DFT results

[rev-vdW-DF2] adsorbed CH₃CCH₃ on Al-terminated Ni₂Al₃(101̄1): shortest bond from adsorbate C to surface Al = 2.06 Å, C-H bond length within the adsorbate = 1.11 Å, C-C bond length within the adsorbate = 1.53 Å
[rev-vdW-DF2] Al(CH₃)₃ on Al₃Ta(110) with Al termination and an Br precoverage of 7.2 per nm², lateral cell area: 1.4 nm² (remark: the surface itself rearranges; the layer rearranges into a lower form than its reference; the layer has a lower arrangement that the search missed; may include a further rebuilding of the surface): shortest bond from adsorbate C to surface Al = 2.10 Å, longest Al-C bond length within the adsorbate = 2.17 Å
[rev-vdW-DF2] CCC on the Al-terminated (110) surface of D0₂₃ ZrAl₃: shortest bond from adsorbate C to surface Al = 1.99 Å, shortest bond from adsorbate C to surface Zr = 2.44 Å, longest C-C bond length within the adsorbate = 1.32 Å
[rev-vdW-DF2] CH₃ adsorbed on the Cp-precovered, Al/Sc-terminated Al₃Sc(111) surface (3.0 Cp/nm²), lateral cell area: 2.03 nm² (remark: the surface itself rearranges; may include a further rebuilding of the surface): shortest bond from adsorbate C to surface Al = 2.12 Å, shortest bond from adsorbate C to surface Sc = 2.57 Å, shortest bond from adsorbate H to surface Sc = 2.20 Å, longest C-H bond length within the adsorbate = 1.12 Å
[rev-vdW-DF2] CNH₂ adsorbed on Al/Cu-terminated η2-CuAl(001) (axes b < c < a): shortest bond from adsorbate C to surface Al = 2.00 Å, shortest bond from adsorbate C to surface Cu = 2.24 Å, shortest bond from adsorbate N to surface Al = 2.03 Å, C-N bond length within the adsorbate = 1.52 Å, N-H bond length within the adsorbate = 1.03 Å
[rev-vdW-DF2] cyclo[CCCH₂CCHCHCHCH]* on Al/Cu-terminated θ CuAl₂ (101): shortest bond from adsorbate C to surface Al = 1.97 Å, shortest bond from adsorbate C to surface Cu = 2.18 Å, longest C-C bond length within the adsorbate = 1.52 Å
[rev-vdW-DF2] CH3 adsorbed on Al-terminated γ-TiAl(110) precovered with 3.7 CH3CH(CH3)O per nm², lateral cell area: 1.37 nm² (remark: the search may have missed a lower arrangement of the layer): shortest bond from adsorbate C to surface Al = 2.03 Å, C-H bond length within the adsorbate = 1.10 Å
[rev-vdW-DF2] adsorbed CH₃C(CH₃)NCH on Al-terminated NiAl(100): shortest bond from adsorbate C to surface Al = 2.03 Å, shortest bond from adsorbate N to surface Al = 2.04 Å, longest C-N bond length within the adsorbate = 1.45 Å, longest C-C bond length within the adsorbate = 1.50 Å